amorphous Y67Hf25Si8 oxynitride with 12% N by r2SCAN+rVV10 (remark: a learned potential made the glass) => dens. 6.064 g/cm³, E 107 GPa, average cation coordination number 5.91, average bond distance 2.221 Å, E_form -3.48 eV per atom
Si0.77Y0.18B0.05O0.88N0.67 glass by r2SCAN+rVV10 (remark: a learned potential made the glass) => dens. 3.156 g/cm³, E 124 GPa, average cation coordination number 4.37, average bond distance 1.855 Å, E_form -2.22 eV per atom
Ta2O5–TiO2 glass (47.1 mol% Ta2O5, 52.9 mol% TiO2) by r2SCAN+rVV10 (remark: a learned potential made the glass) => dens. 6.571 g/cm³, E 98.3 GPa, average cation coordination number 5.67, average bond distance 1.956 Å, E_form -3.10 eV per atom
amorphous Zr51Al30Y19 oxide by r2SCAN+rVV10 (remark: a learned potential made the glass) => dens. 4.858 g/cm³, E 139 GPa, average cation coordination number 5.97, average bond distance 2.094 Å, E_form -3.58 eV per atom
Ge20Te38S42 glass (at.%) by r2SCAN+rVV10 (remark: a learned potential made the glass) => dens. 4.045 g/cm³, E 16.5 GPa, mean number of nearest neighbours 2.45, average bond distance 2.418 Å, E_form -0.118 eV per atom
Si0.84Mg0.16O1.12N0.48 glass by r2SCAN+rVV10 (remark: a learned potential made the glass) => dens. 2.697 g/cm³, E 125 GPa, average cation coordination number 4.11, average bond distance 1.743 Å, E_form -2.33 eV per atom
ZnO–Ga2O3–GeO2 glass (72.6 mol% ZnO, 19 mol% Ga2O3, 8.3 mol% GeO2) by r2SCAN+rVV10 (remark: a learned potential made the glass) => dens. 5.247 g/cm³, E 90.3 GPa, average cation coordination number 4.21, average bond distance 1.932 Å, E_form -1.73 eV per atom
HfO2–BaO–TiO2 glass (51 mol% HfO2, 28 mol% BaO, 21 mol% TiO2) by r2SCAN+rVV10 (remark: a learned potential made the glass) => dens. 6.874 g/cm³, E 83.6 GPa, average cation coordination number 6.36, average bond distance 2.307 Å, E_form -3.55 eV per atom
In2O3-SnO2-Ga2O3 glass (molar ratio 65.2:26.1:8.7) by r2SCAN+rVV10 (remark: a learned potential made the glass) => dens. 6.776 g/cm³, E 117 GPa, average cation coordination number 5.59, average bond distance 2.123 Å, E_form -1.81 eV per atom
SiO2–Al2O3–TeO2 glass (31.8 mol% SiO2, 2.6 mol% Al2O3, 65.6 mol% TeO2) by r2SCAN+rVV10 (remark: a learned potential made the glass) => dens. 4.610 g/cm³, E 51.5 GPa, average cation coordination number 4.04, average bond distance 1.846 Å, E_form -1.75 eV per atom
Al2O3–SiO2–Li2O–SrO glass (39 mol% Al2O3, 41.2 mol% SiO2, 8.1 mol% Li2O, 11.8 mol% SrO) by r2SCAN+rVV10 (remark: a learned potential made the glass) => dens. 2.851 g/cm³, E 89.1 GPa, average cation coordination number 4.41, average bond distance 1.872 Å, E_form -3.10 eV per atom
SiO2–Al2O3–CaO glass (74.2 mol% SiO2, 12.4 mol% Al2O3, 13.5 mol% CaO) by r2SCAN+rVV10 (remark: a learned potential made the glass) => dens. 2.463 g/cm³, E 71.4 GPa, average cation coordination number 4.29, average bond distance 1.794 Å, E_form -3.06 eV per atom
Al2O3–SiO2 glass (41.8 mol% Al2O3, 58.2 mol% SiO2) by r2SCAN+rVV10 (remark: a learned potential made the glass) => dens. 2.709 g/cm³, E 103 GPa, average cation coordination number 4.26, average bond distance 1.732 Å, E_form -3.07 eV per atom
Zr0.81Hf0.14Si0.05O1.45N0.36 glass by r2SCAN+rVV10 (remark: a learned potential made the glass) => dens. 6.048 g/cm³, E 148 GPa, average cation coordination number 6.21, average bond distance 2.130 Å, E_form -3.21 eV per atom
Ni75N25 glass by DFT (r2SCAN) (remark: a learned potential made the glass) => dens. 7.720 g/cm³, mean number of nearest neighbours 10.2, average bond distance 2.389 Å, E_form 0.144 eV per atom
Sb60Te40 glass by r2SCAN+rVV10 (remark: a learned potential made the glass) => dens. 6.004 g/cm³, E 24.0 GPa, mean number of nearest neighbours 2.79, E_form 0.0497 eV per atom